Simulation summary

compound	case	method	remark	result
reaction CH3C(CH2)CH2* + O* → CH3C(CH)CH2* + OH* on the Mo(110) surface	-	r2SCAN+rVV10//rev-vdW-DF2	not checked against measurements	reaction energy E_rxn, non-interacting separate adsorbates 0.76 eV
methyl-functionalized amorphous SiO2 (model of SiOCH) with 2.8 Si-CH3/nm² and 1.4 OH/nm²	reaction O-H* + HfCp2Cl2 → O-Hf(C5H5)Cl2* + CpH (HfCp2Cl2 = dichlorobis(cyclopentadienyl)hafnium), 1.45 nm² periodic slab model	r2SCAN+rVV10	not checked against measurements; one patch of a glass that a learned potential made; the slab may have a lower form	energy change of reaction from isolated reactants to adsorbed products -0.79 eV; overall reaction energy, separated reactants to separated products -0.44 eV; ΔE, separated reactants → separated products, annealed surface -0.56 eV; E_des of the gaseous product 0.35 eV
Zn(C2H5)* dissociation into Zn* and C2H5* on Ru(0001)	-	RPBE//rev-vdW-DF2	this method puts whole depositions too far uphill	reaction energy E_rxn, non-interacting separate adsorbates 0.16 eV
hydroxylated monoclinic HfO2(-111) with 2.3 terminal and 2.3 bridging OH/nm²	reaction O-H* + GaEt3 → O-GaEt2* + C2H6 (first ligand exchange), 1.31 nm² simulation cell	RPBE//r2SCAN+rVV10	not checked against measurements; other bonds change too	reaction energy ΔE, separated reactants → separated products -1.33 eV; product-complex energy relative to the separated reactants (products adsorbed, not yet desorbed) -0.29 eV
OH- and NH-terminated β-Si3N4(0001) (6.0 OH/nm², 6.0 NH/nm²)	reaction O-H* + HfCp2Cl2 → O-Hf(C5H5)Cl2* + CpH (HfCp2Cl2 = dichlorobis(cyclopentadienyl)hafnium), 1.50 nm² periodic slab model	r2SCAN+rVV10	not checked against measurements; the slab has a lower form	energy change of reaction from isolated reactants to adsorbed products -0.61 eV; overall reaction energy, separated reactants to separated products -0.45 eV; E_des of the gaseous product 0.16 eV
surface reaction CHC(ads) → CH(ads) + C(ads) on Ni-terminated δ-Ni2Si(100) (indexed with b < a < c)	-	rev-vdW-DF2	not checked against measurements	reaction energy E_rxn, non-interacting separate adsorbates 0.79 eV
CCHCHCHCCHCHC(ads) → CHCHCHC(ads) + CCHCHC(ads) on I-covered Rh(111), initial I coverage 3.0 atoms nm⁻²	periodic surface cell of 1.01 square nanometres	optB88-vdW//rev-vdW-DF2	not checked against measurements	reaction energy E_rxn, non-interacting separate adsorbates -0.11 eV
MoSi2(10-11) surface reaction SiCl3OH* → SiCl2OH* + Cl* (hexagonal crystal structure, Si-terminated slab)	-	RPBE//rev-vdW-DF2	not checked against measurements	reaction energy E_rxn, non-interacting separate adsorbates -0.46 eV
reaction cyclo[CCCHCHCH]* → CCHCHCHC* on Si/Ti-terminated C54-TiSi2(131) (axes a < b < c)	-	optB88-vdW//rev-vdW-DF2	not checked against measurements	reaction energy E_rxn, non-interacting separate adsorbates 0.42 eV
surface reaction WO2I2_ads → WOI2_ads + O_ads on single-crystal W(110)	-	r2SCAN+rVV10//rev-vdW-DF2	this method puts whole depositions too far uphill	reaction energy E_rxn, non-interacting separate adsorbates -0.41 eV
reaction Co(EtCp)* → Co(cyclo[C(CHCH3)CHCHCHCH])* + H* on Al/Co-terminated CoAl(110)	-	optB88-vdW//rev-vdW-DF2	this method puts whole depositions too far uphill; the program warned about an electronic state	reaction energy E_rxn, non-interacting separate adsorbates 0.00 eV
dissociation of Al(acac)* into Al* and acac* on Ni(111)	acac: acetylacetonate	rev-vdW-DF2	this method puts whole depositions too far uphill	reaction energy E_rxn, non-interacting separate adsorbates 1.46 eV